At the r2SCAN level, a Ga atom (bonded to 4 O; 3.01 Å from the defect) at an O vacancy holding one H (charge -1; as H on metal; the missing O was bonded to 1 In and 2 Ga; nearest metals Ga at 1.6 Å, Ga at 2.0 Å, In at 2.2 Å, Ga at 3.3 Å and Ga at 3.3 Å) in amorphous In-Ga oxide (In:Ga = 1:5) (remark: not checked against measurements; a learned potential made the glass; metals trap two of the electrons, and in HSE06 such forms are almost never as stable as charge +1; without the cell's charged background, about 0.2 eV higher per unit of positive charge; with the core hole its sign may differ) shows an initial-state ΔBE(Ga 1s) vs. the Ga mean in the defect-free film of -0.04 eV and a defect-induced initial-state shift in the Ga 1s binding energy of the same atom of 0.00 eV. At the r2SCAN level, a Ga atom (with a share of the trapped electrons; neighbours O at 1.90, 1.93 and 1.95 Å; nearest metal Ga at 2.41 Å; 3.92 Å from the defect) at interstitial H (charge -1; as a hydroxyl; nearest metals Zn at 2.5 Å, Ga at 2.5 Å, Ga at 2.6 Å, Ga at 2.6 Å and Ga at 2.8 Å) in amorphous Ga-Zn-O with Ga:Zn = 5:1 (remark: not checked against measurements; a learned potential made the glass; metals trap two of the electrons; without the cell's charged background, about 0.2 eV higher per unit of positive charge; with the core hole its sign may differ) shows an initial-state ΔBE(Ga 1s) vs. the Ga mean in the defect-free film of 0.07 eV and a defect-induced initial-state shift in the Ga 1s binding energy of the same atom of 0.18 eV. According to r2SCAN, a Ga atom (bonded to 4 O; 3.85 Å from the defect) at interstitial H (charge -1; as H on metal; nearest metals Ga at 1.7 Å, Ga at 1.9 Å, In at 3.3 Å, Ga at 3.4 Å and Ga at 3.4 Å) in amorphous In-Ga oxide (In:Ga = 1:2) (remark: not checked against measurements; a learned potential made the glass; usually not the lowest form at this charge; without the cell's charged background, about 0.2 eV higher per unit of positive charge; with the core hole its sign may differ) has an initial-state ΔBE(Ga 1s) vs. the Ga mean in the defect-free film of -0.07 eV and a defect-induced initial-state shift in the Ga 1s binding energy of the same atom of 0.01 eV. According to r2SCAN, a Ga atom (bonded to 4 O; 3.11 Å from the defect) at an O vacancy holding one H (charge -1; as H on metal; the missing O was bonded to 2 Ga and 1 Zn; nearest metals Ga at 1.6 Å, Zn at 1.8 Å, Ga at 3.1 Å, Zn at 3.4 Å and Ga at 3.5 Å) in amorphous Ga-Zn-O with Ga:Zn = 2:1 (remark: not checked against measurements; a learned potential made the glass; metals trap two of the electrons; without the cell's charged background, about 0.2 eV higher per unit of positive charge; with the core hole its sign may differ) has an initial-state ΔBE(Ga 1s) vs. the Ga mean in the defect-free film of -0.13 eV and a defect-induced initial-state shift in the Ga 1s binding energy of the same atom of 0.01 eV. According to r2SCAN, a Ga atom (bonded to 5 O; 3.99 Å from the defect) at an O vacancy (charge 0; the missing O was bonded to 3 In and 1 Ga; nearest metals In at 2.0 Å, In at 2.1 Å, In at 2.1 Å, Ga at 2.3 Å and Ga at 4.0 Å) in amorphous In-Ga-O with In:Ga = 2:1 (remark: not checked against measurements; a learned potential made the glass; it may ionize in a larger cell; with the core hole its sign may differ) has an initial-state ΔBE(Ga 1s) vs. the Ga mean in the defect-free film of -0.16 eV and a defect-induced initial-state shift in the Ga 1s binding energy of the same atom of 0.06 eV. At the r2SCAN level, a Ga atom (bonded to 4 O; to 5 O without the defect; 2.76 Å from the defect) at interstitial H (charge +1; as a hydroxyl; nearest metals Ga at 2.5 Å, Ga at 2.5 Å, Ga at 2.6 Å, Ga at 2.8 Å and Ga at 2.8 Å) in glassy Ga2O3 (remark: not checked against measurements; a learned potential made the glass; without the cell's charged background, about 0.2 eV higher per unit of positive charge; with the core hole its sign may differ) shows an initial-state ΔBE(Ga 1s) vs. the Ga mean in the defect-free film of 0.34 eV and a defect-induced initial-state shift in the Ga 1s binding energy of the same atom of 0.18 eV. According to r2SCAN, a Ga atom (bonded to 4 O; 3.94 Å from the defect) at an O vacancy (charge 0; the missing O was bonded to 1 Ga and 2 Zn; nearest metals Zn at 1.5 Å, Ga at 1.7 Å, Zn at 1.9 Å, Ga at 3.2 Å and In at 3.6 Å) in amorphous In-Ga-Zn oxide (In:Ga:Zn = 1:4:1) (remark: not checked against measurements; a learned potential made the glass; includes a lasting rearrangement of the glass; with the core hole its sign may differ) has an initial-state ΔBE(Ga 1s) vs. the Ga mean in the defect-free film of 0.37 eV and a defect-induced initial-state shift in the Ga 1s binding energy of the same atom of 0.12 eV. At the r2SCAN level, a Ga atom (bonded to 4 O; 3.72 Å from the defect) at interstitial H (charge +1; as a hydroxyl; nearest metals Ga at 2.4 Å, Zn at 2.4 Å, Ga at 2.7 Å, Ga at 2.7 Å and Zn at 2.9 Å) in amorphous Ga-Zn-O with Ga:Zn = 1:1 (remark: not checked against measurements; a learned potential made the glass; includes a lasting rearrangement of the glass; without the cell's charged background, about 0.2 eV higher per unit of positive charge; with the core hole its sign may differ) shows an initial-state ΔBE(Ga 1s) vs. the Ga mean in the defect-free film of 0.16 eV and a defect-induced initial-state shift in the Ga 1s binding energy of the same atom of 0.04 eV.